[PBEsol] Pb3Se2Te(110) surface (#139), film thickness 12.5 Å (remark: doubtful): surface formation energy = 0.15 J/m^2
[MACE-MPA-0 (machine-learned potential)] Cd2Pb3SeTe4(11-20) surface (#166), film thickness 8.8 Å: surface formation energy = 0.10 J/m^2